Simulation summary

gaseous Ga(OH)3⁺ (doublet, cation of: trihydroxogallium) was studied in ωB97X-D3(BJ), where its minimum center–ligand bond length r(Ga–O) equals 1.713 Å, its longest Ga–O distance from the central atom to a ligand equals 1.833 Å, its smallest O–Ga–O valence angle equals 77 ° and its largest O–Ga–O bond angle equals 148 °.